{"compound": "IrCo", "space_group": "R-3m", "system": "-1% biaxial strain in the (0001) plane", "method": "DFT-PBEsol", "net magnetic moment [μB/atom]": 0.00}
{"compound": "Fe2Co3Mn3", "space_group": "R-3m", "method": "PW91", "net magnetic moment [μB/atom]": 1.95}